tantalum titanium oxide (TaTi3O8) in R-3, no. 148; HSE06; computed band gap E_g 0.00 eV
SrZrSe3 in Pnma; HSE12s; computed E_g^dir 0.869 eV
cesium potassium thallium chloride (CsK2TlCl4) in P2/m, no. 10; PBEsol0; strong-absorption onset (α = 10 μm⁻¹) 5.969 eV; R(589 nm) 6.209 %; refractive index at 589 nm 1.664; imaginary part of the refractive index at 589 nm 0.000; refractive index at 193 nm 2.229; imaginary part of the refractive index at 193 nm 0.389
C2H3AgClN in P21/m; rev-vdW-DF2; direction-averaged hole mass m_h (harmonic mean) 2.055 mₑ
C4S6 in P21/c, no. 14; r²SCAN+D4 (remark: doubtful); electron effective mass 1.34 mₑ
CO2-III in Cmce, at 2 GPa; DD-r²SCANH; computed band gap E_g 11.73 eV
zinc tin selenide (Zn3SnSe4) in I-42m, no. 121; LDA (remark: doubtful: it includes the strain energy of another functional's geometry); ΔH_f -0.39 eV per atom
intermetallic La3Ru2Al3 in C2/m, no. 12; r²SCAN; mean first-shell distance at the Al site 3.168 Å
manganese ruthenium gold antimonide (Mn2RuAuSb2) in P-4m2, no. 115; r²SCAN; density of states within about 0.2 eV of the Fermi energy 0.533 states/eV per atom; near-E_F spin polarization 18.46 %; maximum site-projected spin moment 4.057 μ_B
magnesium scandium tin oxide (MgSc2SnO6) in P-6m2, no. 187; GGA-PBEsol; cell volume per atom 11.9 Å^3/atom
manganese selenide (Mn2Se3) in P21/m, no. 11; r²SCAN; avg. NN distance at the Mn site (6 neighbors) 2.598 Å
Li2Ba2AsBi in P-6m2, on the lattice of Li2Ba2SbBi; GGA-PBEsol; direction-averaged hole mass m_h (harmonic mean) 0.186 mₑ